Simulation summary

According to mBEEF, a Ge_Al center in KAlSiO4 (I-4) (1/4 substitution) has a calculated largest gap near EF of 3.477 eV and a calculated gap between the highest occupied and lowest unoccupied levels of 0.655 eV.
According to PBE0-1/3, cadmium tin selenide (Cd18SnSe17) (R3m) (remark: doubtful) has a calculated largest gap near EF of 1.327 eV.
At the DFT (LDA) level, a neutral Te interstitial in Li2PdTeO6 (R3) (40-atom cell) shows a calculated largest gap near EF of 0.654 eV and a calculated gap between the highest occupied and lowest unoccupied levels of 0.654 eV.
At the DFT-HSE06 level, Sb substituting for Ge in SnGeO4 (I41md) (16.7% Sb) shows a calculated largest gap near EF of 2.390 eV and a calculated gap between the highest occupied and lowest unoccupied levels of 0.000 eV.
At the DFT-HSE06 level, a Br_I center (site 3 of 3) in NbOI3 (niobium oxytriiodide) (C2) (with 5.56% bromine) shows a calculated largest gap near EF of 1.559 eV and a calculated gap between the highest occupied and lowest unoccupied levels of 1.559 eV.
At the DFT-HSE06 level, In5GaP3As3 (Cm) shows a calculated largest gap near EF of 0.913 eV and a calculated gap between the highest occupied and lowest unoccupied levels of 0.913 eV.
According to r²SCAN+D3(BJ), a Vac_Se^{0} center (next to 1 Al, 1 In and 1 Zn) in zinc indium aluminum selenide (Zn3InAlSe6) (R3) (calculated in a cell of 33 atoms) has a calculated largest gap near EF of 1.868 eV and a calculated gap between the highest occupied and lowest unoccupied levels of 1.868 eV.
According to RS-DDH, intermetallic V2FeNiSn2 (I-42d) has a calculated largest gap near EF of 0.515 eV and a calculated gap between the highest occupied and lowest unoccupied levels of 0.515 eV.
When undoped FeNbO4 (phase not stated) is measured, the band gap is 2.05 eV (indirect, photoelectrolysis quantum efficiency). At the B3LYP level, a S_O center (site 2 of 4) in FeNbO4 (iron(III) niobate) (C2/m) (1/24 substitution) (remark: not the ground state) shows a calculated largest gap near EF of 2.315 eV, a calculated gap between the highest occupied and lowest unoccupied levels of 2.315 eV, a net spin magnetisation per cell of 30 μB and a highest spin moment of any atom of 4.094 μB.
At the DFT-PBEsol level, magnesium hafnium titanium oxide (Mg2HfTi3O10) (Cm) shows a calculated largest gap near EF of 2.978 eV and a calculated gap between the highest occupied and lowest unoccupied levels of 2.978 eV.
At the DFT-HSE06 level, a Zn_Hg center (site 1 of 3) in Cd5Hg3Se4Te4 (Pm) (1/6 substitution) shows a calculated largest gap near EF of 0.693 eV and a calculated gap between the highest occupied and lowest unoccupied levels of 0.693 eV.
At the DFT-HSE06 level, a Li_Cd center in magnesium cadmium zinc oxide (Mg2CdZn2O5) (I-4m2) (1/5 substitution) shows a calculated largest gap near EF of 2.867 eV, a calculated gap between the highest occupied and lowest unoccupied levels of 0.000 eV and a highest spin moment of any atom of 0.115 μB.
According to HSEsol, a H_i^{0} center in lanthanum manganese gallium sulfide (La3MnGaS7) (P63) (calculated in a cell of 24 atoms) (remark: not the ground state) has a calculated largest gap near EF of 1.912 eV, a calculated gap between the highest occupied and lowest unoccupied levels of 0.100 eV, a net spin magnetisation per cell of 9 μB and a highest spin moment of any atom of 4.342 μB.
At the DFT-PBEsol level, BeZn5S3Se3 (Cm) (remark: doubtful: it relaxed to a cell whose proportions differ from the given one's by over 8%) shows a calculated largest gap near EF of 1.794 eV and a calculated gap between the highest occupied and lowest unoccupied levels of 1.794 eV.
At the LC-ωPBE level, a P_In^{0} center (site 4 of 6) in In6Al2P7Sb (R3m) (calculated in a cell of 48 atoms) shows a calculated largest gap near EF of 4.879 eV and a calculated gap between the highest occupied and lowest unoccupied levels of 4.879 eV.
At the DFT-PBEsol level, HfAuIn (F-43m) shows a calculated largest gap near EF of 0.368 eV and a calculated gap between the highest occupied and lowest unoccupied levels of 0.368 eV.